crystal & symmetry & case & method & remark & result \\
\hline
PF$_3$ adsorbed on Al/Rh-terminated RhAl(110) & - & 1.01 nm² cell & rev-vdW-DF2 & - & work function at a coverage of 1.0 per nm² 5.18 eV; average QTAIM (Bader) charge per adsorbate at 1.0 nm⁻² -0.03 e; work function at a coverage of 2.0 per nm² 5.25 eV; average QTAIM (Bader) charge per adsorbate at 2.0 nm⁻² -0.02 e; work function at a coverage of 3.0 per nm² 5.28 eV; average QTAIM (Bader) charge per adsorbate at 3.0 nm⁻² -0.01 e \\
epitaxial W strained to the in-plane lattice of Re(0001) & - & 1 monolayer & r2SCAN+rVV10 & - & Φ 5.50 eV; shortest adlayer–Re(substrate) interatomic distance, first adlayer 2.79 Å; Bader charge q per atom, first atomic layer 0.12 e; top-layer spin magnetic moment per atom (Hirshfeld, absolute value) 0.00 μ_B; d-band centre of the outermost atomic layer, referenced to the Fermi energy 0.26 eV \\
Mo(111) slab with a SiH$_3$ adsorbate layer & - & 1.2 nm² cell & rev-vdW-DF2 & a forced packing, past saturation & work function at a coverage of 6.7 per nm² 4.03 eV; average QTAIM (Bader) charge per adsorbate at 6.7 nm⁻² -0.51 e \\
NiAl & Pm-3m & free-standing 1.82 nm thick (110) film, 9 atomic layers, with 8.6 O atoms/nm² adsorbed in an ordered layer on the top face & DFT (r2SCAN) & this method missed its lab check on elements' work functions & WF (avg. of top and bottom faces) 5.26 eV \\